diamond cubic Si (Fd-3m), interstitial Nb, charge +2, spin 3/2, about Td symmetry, nucleus: Si with 4 Si at 2.34 to 2.44 Å and 1 Nb at 2.49 Å, 2.49 Å from the atom with the most spin, mean of 4 alike / DD-PBE0 on HSE06 geometries (remark: sensitive to the k-mesh; the isotropic part lacks core polarization) / isotropic hyperfine interaction with the ²⁹Si nucleus: 6.97 MHz / b(²⁹Si) (A∥ = a + 2b): 0.25 MHz
4H-silicon carbide (P63mc, No. 186), Zn_Si defect, 4H polytype, charge +1, spin 3/2, on the hexagonal site of Si, about C3v symmetry, nucleus: Si with 4 C at 1.87 to 1.88 Å, 1.87 Å from the atom with the most spin, mean of 3 alike / HSE (remark: the isotropic part lacks core polarization) / isotropic hyperfine interaction with the ²⁹Si nucleus: 6.91 MHz / b(²⁹Si) (A∥ = a + 2b): -0.43 MHz
α-quartz silicon dioxide, O_i–C_Si center, charge +1, spin 1/2, about C1 symmetry, nucleus: Si with 4 O at 1.61 Å, 3.2 Å from the atom with the most spin / DD-PBE0 on HSE06 geometries (remark: the isotropic part lacks core polarization) / isotropic hyperfine interaction with the ²⁹Si nucleus: 0.33 MHz / b(²⁹Si) (A∥ = a + 2b): -0.37 MHz
beta-silicon nitride, Cr_Si defect, charge -2, spin 2, about Cs symmetry, nucleus: Si with 4 N at 1.64 to 1.76 Å, 3.08 Å from the atom with the most spin, mean of 2 alike / HSE (remark: the isotropic part lacks core polarization) / isotropic hyperfine interaction with the ²⁹Si nucleus: -7.29 MHz / b(²⁹Si) (A∥ = a + 2b): -0.51 MHz
zinc-blende Si0.5Ge0.5, Va_Si–P_Ge center, an ordered alloy, charge 0, spin 1/2, about Cs symmetry, nucleus: Si with 4 Ge at 2.40 to 2.41 Å, 6.1 Å from the atom with the most spin, mean of 2 alike / HSE (remark: the isotropic part lacks core polarization) / isotropic hyperfine interaction with the ²⁹Si nucleus: -11.7 MHz / b(²⁹Si) (A∥ = a + 2b): -2.40 MHz
Si2N2O (Cmc21), P on Si's site next to interstitial H, charge -1, spin 1/2, about C1 symmetry, nucleus: Si with 1 O at 1.62 Å and 3 N at 1.72 to 1.73 Å, 2.74 Å from the atom with the most spin / PBEsol on HSE06 geometries (remark: this charge is never the stable one; the isotropic part lacks core polarization) / isotropic hyperfine interaction with the ²⁹Si nucleus: -12.0 MHz / b(²⁹Si) (A∥ = a + 2b): -0.96 MHz